DFT results

Task: estimate the r2SCAN result for Ni5SnP (space group P4/mmm, #123).
Answer: first-neighbor distance r(Ni–P) 2.23 Å and first-neighbor distance r(Ni–Sn) 2.59 Å

Task: estimate the r2SCAN result for K2FeP2S6 (space group P2_1/c, #14).
Answer: magnetic moment per atom 0.00 Bohr magnetons per atom

Task: estimate the r2SCAN result for Ca4Pd2Ag5 (space group P2/m, #10).
Answer: lightness (L*) 83, CIE a* -2, b* coordinate in CIELAB colour space 10 and C* 10

Q: What does r²SCAN+U+rVV10 give for CoOF3 (space group C2/m, #12)?
A: The elastic stiffness C46 is 5.0 GPa.

Q: What does r²SCAN+U give for Sr7Mn4O12 (space group P2_1/c, #14)?
A: The highest spin moment in any atom-centred sphere is 3.51 Bohr magnetons and the altermagnetic stabilisation energy, min E_other − min EAM is -54 meV per magnetic atom.

Q: What does r2SCAN give for Ru6Ga5Ge (space group Cmmm, #65)?
A: The imaginary part of the interband dielectric function at 3 eV is 12 and the imaginary part of the interband dielectric function at 5 eV is 5.8.

Task: estimate the r2SCAN result for Mg4AgAu15 (space group P4/mmm, #123).
Answer: average Bader charge of Mg 1.65 e, average Bader charge of Ag 0.28 e and average Bader charge of Au -0.46 e

Task: estimate the r²SCAN+rVV10 result for Dy6FeTe2 (space group P-62m, #189).
Answer: μ_Fe (excl. 4f moments) 2.46 Bohr magnetons

Q: What does r²SCAN shifted to the HSE06 gap give for cobalt sulfarsenide (space group Pca2_1, #29)?
A: The computed offset of the absorption onset above the band gap is 0.36 eV, the direct absorption onset at α = 10 μm⁻¹ is 2.32 eV, the direct absorption coefficient at 589 nm is 0.00 per μm and the maximum theoretical PV efficiency for a 0.5-micrometer-thick absorber (direct absorption only) is 15.9 %.

Task: estimate the r2SCAN result for Ba3In8Sn3 (space group Immm, #71).
Answer: DOS(EF) (with SOC) 0.36 per eV per atom

Task: estimate the r²SCAN+rVV10 result for As2Te5 (space group C2/m, #12) (remark: metallic, and in good metals electrons carry most of the heat).
Answer: ratio of bulk to shear moduli (K/G) 1.56, speed of longitudinal sound waves 2.77 km s⁻¹, shear sound velocity 1.63 km s⁻¹, mean acoustic wave velocity 1.81 km s⁻¹, ΘD 171 K and minimal lattice thermal conductivity (k_min) 0.34 W/mK

Q: What does r²SCAN shifted to the HSE06 gap give for Cs3NaHg2H8 (space group P-3m1, #164)?
A: The n∞ is 1.84, the electronic dielectric constant is 3.40, the 589 nm refractive index is 1.91, the Δn (long-wavelength limit) is 0.006, the birefringence at a wavelength of 589 nm is 0.010 and the Abbe coefficient is 18.

Q: What does r²SCAN+rVV10 shifted to the HSE06 gap give for AgBr4Cl (space group P-1, #2)?
A: The real part of the refractive index at 589 nm with the electric field 29° off the b axis is 1.86, the refractive index n at 47° from [100] (λ = 589 nm) is 2.75 and the n at 589 nm along the indicatrix axis 32° from the crystallographic c axis is 3.03.

Task: estimate the r²SCAN+rVV10 result for CuC4N2H4Cl2 (space group C2/m, #12).
Answer: ratio of bulk to shear moduli (K/G) 1.89, speed of longitudinal sound waves 4.45 km s⁻¹, shear sound velocity 2.48 km s⁻¹, mean acoustic wave velocity 2.76 km s⁻¹, ΘD 367 K and minimal lattice thermal conductivity (k_min) 1.0 W/mK

Task: estimate the r2SCAN result for La2MnTaN5 (space group Cmc2_1, #36).
Answer: total spin magnetization with SOC 0.27 μB per formula unit

Q: What does r²SCAN+rVV10 give for C12H11NO3 (space group Pc, #7)?
A: The electron DOS effective mass is 5.4 mₑ, the effective conduction band density of states (300 K) is 3.2e+20 per cm³, the gap to the next-higher conduction band is 0.00 eV, the effective mass of holes is 4.7 mₑ, the hole density-of-states effective mass is 8.0 mₑ and the NV (300 K) is 5.7e+20 per cm³.